{"compound": "D023 Al₃Zr", "system": "neutral point defect Al_Zr, 40-atom cell, Al-rich", "method": "r²SCAN+D3(BJ)-ATM", "formation energy [eV]": 1.02}
{"compound": "GeSe", "space_group": "Pnma, no. 62", "system": "neutral point defect v_Ge, under +2% of biaxial strain in the (100) plane, 32-atom cell, Se-rich", "method": "PET-OMat-S (machine-learned potential)", "remark": "doubtful: it includes the strain energy of another functional's geometry", "formation energy [eV]": 0.85}
{"compound": "Ga₃InTe₄", "space_group": "P3m1, no. 156", "system": "neutral point defect v_Ga (site 2 of 3), 32-atom cell, from the pure elements", "method": "PET-OMat-S+D3(BJ) (machine-learned potential)", "formation energy [eV]": 1.82}
{"compound": "Ga₂TeSe", "space_group": "P6₃mc, no. 186", "system": "neutral point defect Cuᵢ, 72-atom cell, from the pure elements", "method": "r²SCAN+D3(BJ)-ATM", "remark": "doubtful: it includes the strain energy of another functional's geometry", "formation energy [eV]": 1.58}